DFT results

Crystal, Method, Remark, Result, lab value
Cu on In2AsP(001), r²SCAN, -, interface energy E_int 0.95 J m⁻², -
CdS(10-10) contacted by Pd, r²SCAN with HSE06 band edges, this method failed a lab check: a barrier's change between two contacts on one III–V crystal; this method failed a lab check: a barrier's change between two nitrides or other such compounds on Si or Ge, n-type Schottky barrier height 0.47 eV; p-type Schottky barrier height 1.69 eV, "Pd on CdS: Schottky barrier for electrons = 0.62 eV (298 K, chemically prepared surface, photoresponse)"